Computed values

DFT-PBE predicts that EuCo2Si2 (I4/mmm, no. 139) (ε_biax = -2% in the (001) plane) has a magnetization M of 1.4 Bohr magnetons per atom.

PBE+U gives Sr4MnVO8 (Cmmm, no. 65) a magnetization M of 0.0 Bohr magnetons per atom.

PBE0 gives MnZnSe2 (P3m1) (-2.4% biaxial strain in the (11-20) plane) a magnetization M of 1.2 Bohr magnetons per atom.

DFT-PBE gives CuCo7 (P4/mmm) (-1.5% biaxial strain in the (001) plane) a magnetization M of 1.4 Bohr magnetons per atom.

DFT (LDA) gives NiTe (P63/mmc, no. 194) (with the lattice vectors of PdTe) a magnetization M of 0.0 Bohr magnetons per atom.

DFT-PBE gives Co3PdSb8 (R-3, no. 148) a magnetization M of 0.0 Bohr magnetons per atom.

DFT-PBEsol predicts that Sn2HfRuO6 (Fm-3m, no. 225) (remark: doubtful: the run may have ended in a false, metastable or unconverged electronic or spin state) has a magnetization M of 0.0 Bohr magnetons per atom.

DFT-PBEsol predicts that BaMnO3 (R3m) (+1.5% biaxial strain in the (0001) plane) has a magnetization M of 0.2 Bohr magnetons per atom.

DFT (LDA) predicts that DyY (P-6m2) (+2.4% uniaxial strain along [0001], other dimensions held) has a magnetization M of 2.3 Bohr magnetons per atom.

RPBE gives Mn3Co3Sn2 (P-4m2) a magnetization M of 1.5 Bohr magnetons per atom.

revPBE gives MnWO4 (Cmmm, no. 65) (moments aligned ferromagnetically) a magnetization M of 0.7 Bohr magnetons per atom.

DFT-PBE predicts that Nb3TiO8 (C2/m, no. 12) (ε_biax = -3% in the (001) plane) (remark: doubtful) has a magnetization M of 0.0 Bohr magnetons per atom.

vdW-DF-C09 predicts that ZrCo2Sn (Fm-3m, no. 225) (with the lattice vectors of TiCo2Sn) (remark: doubtful: the smearing may have much effect on the result) has a magnetization M of 0.4 Bohr magnetons per atom. As measured, unstrained ZrCo2Sn (L2_1, Fm-3m) has a saturation moment per atom of 0.378 μB.

DFT-PBE gives RuCoNi2Al5 (Pmm2, no. 25) a magnetization M of 0.2 Bohr magnetons per atom.

DFT-r2SCAN gives MnFeNi2 (P4/mmm, no. 123) a magnetization M of 0.0 Bohr magnetons per atom.

vdW-DF-cx gives Fe2CrO4 (C2/c, no. 15) (with the lattice vectors of Mn2CrO4) a magnetization M of 0.4 Bohr magnetons per atom. Measurements on unstrained Fe2CrO4 (spinel, Fd-3m) find a saturation moment per atom of 0.29 μB (approximate).

DFT-PBEsol predicts that CoPtCu (I4mm, no. 107) has a magnetization M of 0.7 Bohr magnetons per atom.

DFT-r2SCAN predicts that Ce2S2Te (P-3m1, no. 164) has a magnetization M of 0.4 Bohr magnetons per atom.

DFT-PBE predicts that Fe2MnNi (P2/m) (on the lattice of Fe2PtNi) has a magnetization M of 2.3 Bohr magnetons per atom.

DFT-PBEsol gives a 2D slab of MnBi2S4 (+0.5% in-plane biaxial strain) a magnetization M of 0.7 Bohr magnetons per atom.

PBE+rVV10L predicts that Ti2TaNbCo8 (P3m1, no. 156) has a magnetization M of 0.3 Bohr magnetons per atom.

DFT-PBEsol predicts that AuInCr4Se8 (F-43m, no. 216) has a magnetization M of 0.9 Bohr magnetons per atom.

DFT-PBEsol predicts that NdNiPdAl3 (P63/mmc, no. 194) has a magnetization M of 0.5 Bohr magnetons per atom.

DFT-PBEsol gives CoCuAl (Pmmm, no. 47) a magnetization M of 0.4 Bohr magnetons per atom.

r2SCAN+rVV10 predicts that TiVO4 (Cmmm) (-3% uniaxial strain along [010]) has a magnetization M of 0.2 Bohr magnetons per atom.

DFT-PBEsol predicts that CdMnTe2 (Cm, no. 8) (-1.5% [010] uniaxial strain) has a magnetization M of 0.0 Bohr magnetons per atom.

DFT (LDA) predicts that CoAgCu (Imm2) (at 3 GPa) has a magnetization M of 0.6 Bohr magnetons per atom.

LAK predicts that La3Re2O10 (C2/m, no. 12) (under biaxial strain of -2.25% in the (001) plane, other dimensions fixed) has a magnetization M of 0.1 Bohr magnetons per atom.

DFT-PBEsol predicts that a 2D slab of VSn3S8 (+1.5% in-plane biaxial strain) (remark: doubtful: the cells may be in different spin or electronic states, so their differences needn't come from the stated change) has a magnetization M of 0.1 Bohr magnetons per atom.

DFT-PBE predicts that RuCo3Si4 (R3, no. 146) has a magnetization M of 0.1 Bohr magnetons per atom.

DFT-PBEsol predicts that MnFePt2 (P4/mmm, no. 123) has a magnetization M of 0.0 Bohr magnetons per atom.

DFT-PBEsol gives FeCoO2 (P3m1, no. 156) (-1.5% [0001] uniaxial strain) a magnetization M of 1.7 Bohr magnetons per atom.